| formula | symmetry | system | theory | cell volume per atom [Å3/atom] |
|---|---|---|---|---|
| Ni3GeSi2 | P21/m | - | DFT-PBEsol | 11.8 |
| Sc2LuAlO6 | P-6m2 | -3% uniaxial strain along [0001] | DFT-PBEsol | 11.7 |
| HfTiO$_{4}$ | C2/m | - | DFT-r2SCAN | 12.7 |
| arsenopyrite-type CoSb$_{2}$ | - | uniaxial strain ε = -0.5% along [100] | PET-MAD-S 1.6 (machine-learned potential) | 20.1 |